[DFT-PBEsol] Hf₀.₅Zr₀.₅O₂ (T phase, P42/nmc symmetry), clamped to the polar phase's (001) plane at 0% biaxial strain, in its own lowest orientation, one quasi-random Hf16Zr16O64 cell (remark: the same calculation in r2SCAN+rVV10 missed its lab check): energy relative to the polar Pca21 film = 56.3 meV per formula unit
[PW6B95-D3(BJ)//ωB97X-D3(BJ)] the product complex of the gas-phase ligand exchange Al(CH3CH(CH3)O)(CH3)2 + SiH2Cl2 → Al(CH3CH(CH3)O)(CH3)Cl + SiH2ClCH3, singlet (remark: not checked against measurements): enthalpy at 298 K relative to the separated reactants = -124.0 kJ/mol
[harmonic transition-state theory on r2SCAN+rVV10//rev-vdW-DF2] formation of surface-bound ethylcyclopentadienyl and SiI₂ from adsorbed cyclo[C(CH₂CH₃)(SiI₂)CHCHCHCH] on the Si termination of CoSi₂(111) (remark: the same calculation in rev-vdW-DF2 missed its lab check on barriers): log10 of the forward rate constant in s⁻¹ (200 °C) = 5.6, log10 of the forward rate constant in s⁻¹ (300 °C) = 6.9, log10 of the forward rate constant in s⁻¹ (400 °C) = 7.8, log10 of the backward rate constant in s⁻¹ (300 °C, per site at unit coverages) = 2.3
[r2SCAN + Landauer transport] CsCl-type NiAl(110) / about 10 Å of melt-quenched Ti3SiN4 / CsCl-type NiAl(110) junction, mean of 3 small samples, listed from the bottom up, close-packed rows parallel (remark: this method missed its lab check on sharp joins of pure metals; a learned potential made the glass; it has moments that may be an artifact): specific resistance = 6.24 fΩ m²
[harmonic transition-state theory on RPBE//rev-vdW-DF2] the reaction SiH2Cl2* → SiH2Cl* + Cl* on Si-terminated C49-TiSi2(021) (axes a < c < b) (remark: DFT didn't follow the whole path): log10 of the backward rate constant in s⁻¹ (300 °C, per site at unit coverages) = -1.4, log10 of the reaction probability per collision from the gas (300 °C) = -12.9
[r2SCAN+rVV10] polar orthorhombic (Pca21) ZrO2 with Y on 6.25% of the cation sites and Nb on 6.25% of the cation sites, clamped to the polar phase's (001) plane at 0% biaxial strain, in its own lowest orientation, one quasi-random Zr28Y2Nb2O64 cell: effective coordination number of Y = 6.8, mean bond length of Y = 2.263 Å, effective coordination number of Zr = 6.7, mean bond length of Zr = 2.146 Å, effective coordination number of Nb = 6.4, mean bond length of Nb = 2.042 Å
[LC-ωPBE-D3(BJ)/SMD//B3LYP-D4] aqueous reaction Si(OSiH₃)(CH₃)₂-OSiH₃ + H2O (Si–O cleavage, low-k organosilicate cluster model), 3 further explicit waters, in pure water, associative path (remark: this method missed its lab check; the change with temperature is unreliable): log10 of the Eyring rate per bond in s⁻¹ (80 °C, in pure water) = -8.1, log10 of the Eyring rate per bond in s⁻¹ (160 °C, in pure water) = -5.9
[rev-vdW-DF2] CCCHCHCHCHCHCO adsorbed on the Cu(111) surface: net Bader charge on the adsorbate = -1.25 e, work function change on adsorption (one adsorbate per 0.9 nm²) = -0.58 eV, highest harmonic wavenumber of the adsorbate = 3072 cm-1
[r2SCAN + SOC] La₂IrIn₈ (P4/mmm), r2SCAN structure: ballistic conductance per area (across the (001) plane) = 0.249 ×10¹⁵ S/m², ballistic conductance per area (across the (100) plane) = 0.442 ×10¹⁵ S/m², ballistic conductance per area (across the (110) plane) = 0.465 ×10¹⁵ S/m², ballistic conductance per area (across the (101) plane) = 0.430 ×10¹⁵ S/m², ballistic conductance per area (across the (111) plane) = 0.453 ×10¹⁵ S/m²
[r2SCAN+rVV10] CH₄ adsorbed at the bare (010) face of α-MoO₃, coverage 0.77 per nm², intact: adsorption energy (negative if bound) = -0.12 eV
[one-shot HSE06 on r2SCAN+rVV10 orbitals and geometries] freestanding ZrO₂ membrane with (100) faces and 6 cation layers, derived from the antipolar orthorhombic Pbca polymorph, indexed on a 10.1 × 5.3 × 5.1 Å cell, bare (remark: not checked against measurements; the k-mesh can miss a band edge): ionisation energy (mean of both faces) = 8.13 eV, electron affinity (mean of both faces) = 2.86 eV, calculated band gap (counting any surface states) = 5.27 eV
[DFT-HSE06] wurtzite GaN (P6₃mc), Nᵢ, net spin 1 μB at charge 0 and 0 μB at charge -1 (remark: such barriers missed their lab check, and real ones can be far lower): classical capture barrier from the configuration-coordinate curves (electron capture at charge 0) = 0.00 eV, Marcus capture barrier (electron capture at charge 0) = 0.00 eV, classical capture barrier from the configuration-coordinate curves (hole capture at charge -1) = 1.42 eV, Marcus capture barrier (hole capture at charge -1) = 1.22 eV
[r2SCAN+rVV10] Mo(CO)₆ on hydroxylated rutile SnO₂(110) (4.7 terminal OH, 4.7 bridging OH per nm²), coverage 0.78 per nm², intact: deformation energy of the surface = 0.02 eV, deformation energy of the adsorbate = 0.06 eV, interaction energy of the deformed adsorbate and surface = -0.53 eV, nonlocal dispersion term of the adsorption energy = -0.40 eV
[scalar-relativistic r2SCAN] an isolated pair of neutral Cr and Pb atoms, lowest electronic state found, relative to the separate atoms (remark: not checked against measurements): interaction energy (0.3 Å apart) = 10864.1 eV, interaction energy (0.35 Å apart) = 7212.3 eV, interaction energy (0.4 Å apart) = 4921.7 eV, interaction energy (0.45 Å apart) = 3480.7 eV, interaction energy (0.5 Å apart) = 2531.6 eV, interaction energy (0.6 Å apart) = 1388.2 eV
[transition-state theory on rev-vdW-DF2//r2SCAN+rVV10] a-WO₃ surface (4.1 OH nm⁻²) representing the native oxide of tungsten, reaction Ru(C6H6)(chd) → C12H13Ru* + H* (by C-H scission; Ru(C6H6)(chd) = (benzene)(1,3-cyclohexadiene)ruthenium), 1.46 nm² cell, gas at 10 Pa (remark: this method missed its lab check on sticking probabilities; a lower path may exist; one patch of a glass that a learned potential made; with estimated vibrations): log10 of the rate constant of the reaction from the adsorbed state in s⁻¹ (250 °C) = -1.1
[r2SCAN+rVV10] single Rh adatom on free-standing pristine monolayer 1H-MoS₂ under 2% biaxial tensile strain (remark: not checked against measurements): barrier to pass through the sheet from where it lands = 2.91 eV